DFT results

| Crystal | Space group | Theory | Result |
|---|---|---|---|
| Ca2Pd3Al9 | Cmcm | r²SCAN | electron occupation of the 4d subshell per palladium atom 9.3; occupied Pd 4d band centre relative to EF -4.38 eV; electron occupation of the 3p subshell per aluminum atom 2.3; occupied Al 3p band centre relative to EF -3.48 eV |
| Sc5Bi2As2 | No. 64 | r²SCAN | electron occupation of the 4s subshell per arsenic atom 1.6; occupied As 4s band centre relative to EF -11.71 eV; electron occupation of the 4p subshell per arsenic atom 4.0; occupied As 4p band centre relative to EF -3.78 eV |
| Ba2CaBiO5 | No. 36 | r²SCAN | electron occupation of the 2p subshell per oxygen atom 5.2; occupied O 2p band centre relative to EF -2.59 eV |
| KNiP3O9 | No. 146 | r²SCAN+U | electron occupation of the 3p subshell per potassium atom 6.0; centroid of the occupied K 3p PDOS (E_VBM = 0) -10.83 eV; electron occupation of the 3d subshell per nickel atom 8.2; centroid of the occupied Ni 3d PDOS (E_VBM = 0) -1.61 eV; electron occupation of the 3p subshell per phosphorus atom 1.1; centroid of the occupied P 3p PDOS (E_VBM = 0) -5.79 eV |
| CaNiP2O7 | No. 2 | r²SCAN+U | electron occupation of the 3d subshell per nickel atom 8.2; centroid of the occupied Ni 3d PDOS (E_VBM = 0) -2.30 eV; electron occupation of the 3p subshell per phosphorus atom 1.1; centroid of the occupied P 3p PDOS (E_VBM = 0) -5.43 eV; electron occupation of the 2p subshell per oxygen atom 5.1; centroid of the occupied O 2p PDOS (E_VBM = 0) -3.05 eV |
| Sr2IrPtZn6 | No. 225 | r²SCAN | electron occupation of the 5d subshell per iridium atom 8.7; occupied Ir 5d band centre relative to EF -2.84 eV; electron occupation of the 5d subshell per platinum atom 9.4; occupied Pt 5d band centre relative to EF -3.74 eV; electron occupation of the 3d subshell per zinc atom 10; occupied Zn 3d band centre relative to EF -7.20 eV |
| Sc8Si3AsTe4 | No. 166 | r²SCAN | electron occupation of the 4p subshell per arsenic atom 4.1; occupied As 4p band centre relative to EF -3.08 eV; electron occupation of the 5s subshell per tellurium atom 1.7; occupied Te 5s band centre relative to EF -12.09 eV; electron occupation of the 5p subshell per tellurium atom 4.7; occupied Te 5p band centre relative to EF -3.70 eV |
| Mg3PdIn2 | No. 65 | r²SCAN | electron occupation of the 4d subshell per palladium atom 9.6; occupied Pd 4d band centre relative to EF -3.29 eV; electron occupation of the 5s subshell per indium atom 1.5; occupied In 5s band centre relative to EF -5.59 eV; electron occupation of the 5p subshell per indium atom 2.9; occupied In 5p band centre relative to EF -3.00 eV |
| Sc2Ti2O5Se2 | No. 139 | r²SCAN | electron occupation of the 4p subshell per selenium atom 4.7; centroid of the occupied Se 4p PDOS (E_VBM = 0) -1.46 eV |
| Cs4CdU3O12 | No. 229 | r²SCAN | electron occupation of the 5f subshell per uranium atom 2.5; centroid of the occupied U 5f PDOS (E_VBM = 0) -1.77 eV; electron occupation of the 2p subshell per oxygen atom 4.7; centroid of the occupied O 2p PDOS (E_VBM = 0) -1.84 eV |
| Ti4ZnGeC2 | No. 187 | r²SCAN | electron occupation of the 4p subshell per germanium atom 2.9; occupied Ge 4p band centre relative to EF -3.19 eV; electron occupation of the 2p subshell per carbon atom 3.4; occupied C 2p band centre relative to EF -3.49 eV |
| Tl2Cu(SeO3)2 | No. 12 | r²SCAN+U+rVV10 | electron occupation of the 6s subshell per thallium atom 1.8; centroid of the occupied Tl 6s PDOS (E_VBM = 0) -3.20 eV; electron occupation of the 6p subshell per thallium atom 0.7; centroid of the occupied Tl 6p PDOS (E_VBM = 0) -3.20 eV; electron occupation of the 3d subshell per copper atom 9.2; centroid of the occupied Cu 3d PDOS (E_VBM = 0) -3.85 eV |
| Ba2InZrS5 | No. 36 | r²SCAN+rVV10 | electron occupation of the 5p subshell per barium atom 6.0; occupied Ba 5p band centre relative to EF -14.08 eV; electron occupation of the 5s subshell per indium atom 1.0; occupied In 5s band centre relative to EF -8.51 eV; electron occupation of the 5p subshell per indium atom 1.6; electron occupation of the 4d subshell per zirconium atom 2.8 |
| Ca2Ag4Zn3In | No. 115 | r²SCAN | electron occupation of the 5p subshell per indium atom 2.9; occupied In 5p band centre relative to EF -2.70 eV |
| Rb2MgIBr3 | No. 71 | r²SCAN+rVV10 | electron occupation of the 4p subshell per rubidium atom 6.0; centroid of the occupied Rb 4p PDOS (E_VBM = 0) -9.66 eV; electron occupation of the 5p subshell per iodine atom 5.7; centroid of the occupied I 5p PDOS (E_VBM = 0) -1.26 eV; electron occupation of the 4p subshell per bromine atom 5.8; centroid of the occupied Br 4p PDOS (E_VBM = 0) -1.31 eV |
| RbCuUS4 | No. 2 | r²SCAN | electron occupation of the 4p subshell per rubidium atom 6.0; centroid of the occupied Rb 4p PDOS (E_VBM = 0) -10.66 eV; electron occupation of the 3d subshell per copper atom 9.6; centroid of the occupied Cu 3d PDOS (E_VBM = 0) -2.15 eV; electron occupation of the 6d subshell per uranium atom 2.6; electron occupation of the 5f subshell per uranium atom 2.8 |
| Zr5Ga2Si | No. 140 | r²SCAN | electron occupation of the 3p subshell per silicon atom 3.1; occupied Si 3p band centre relative to EF -2.65 eV |
| Y11Au4In9 | Cmmm | r²SCAN | electron occupation of the 4d subshell per yttrium atom 2.1; occupied Y 4d band centre relative to EF -2.27 eV; electron occupation of the 5d subshell per gold atom 9.5; occupied Au 5d band centre relative to EF -5.43 eV; electron occupation of the 5s subshell per indium atom 1.2; occupied In 5s band centre relative to EF -5.86 eV |
| TiWRe | No. 63 | r²SCAN | electron occupation of the 3d subshell per titanium atom 2.9; occupied Ti 3d band centre relative to EF -1.98 eV; electron occupation of the 5d subshell per tungsten atom 5.0; occupied W 5d band centre relative to EF -2.79 eV; electron occupation of the 5d subshell per rhenium atom 6.1; occupied Re 5d band centre relative to EF -2.44 eV |
| Hf2TaBi | No. 123 | r²SCAN | electron occupation of the 6p subshell per bismuth atom 3.5; occupied Bi 6p band centre relative to EF -3.82 eV |
| Ba2Pt3Sn4Ge | No. 115 | r²SCAN | electron occupation of the 5p subshell per tin atom 2.8; occupied Sn 5p band centre relative to EF -3.13 eV; electron occupation of the 4s subshell per germanium atom 1.6; occupied Ge 4s band centre relative to EF -8.19 eV; electron occupation of the 4p subshell per germanium atom 2.9; occupied Ge 4p band centre relative to EF -3.46 eV |
| 8H-Ba2CrTaO6 | - | r²SCAN+U | electron occupation of the 5p subshell per barium atom 5.9; centroid of the occupied Ba 5p PDOS (E_VBM = 0) -11.24 eV; electron occupation of the 3d subshell per chromium atom 4.1; centroid of the occupied Cr 3d PDOS (E_VBM = 0) -2.03 eV; electron occupation of the 5d subshell per tantalum atom 2.4; centroid of the occupied Ta 5d PDOS (E_VBM = 0) -4.58 eV |
| Ba5HfN4F2 | No. 38 | r²SCAN | electron occupation of the 2p subshell per fluorine atom 5.7; centroid of the occupied F 2p PDOS (E_VBM = 0) -6.07 eV |
| La2IrAgZn | No. 11 | r²SCAN | electron occupation of the 5d subshell per lanthanum atom 2.3; occupied La 5d band centre relative to EF -2.30 eV; electron occupation of the 4f subshell per lanthanum atom 0.2; occupied La 4f band centre relative to EF -2.01 eV; electron occupation of the 5d subshell per iridium atom 8.0; occupied Ir 5d band centre relative to EF -2.72 eV |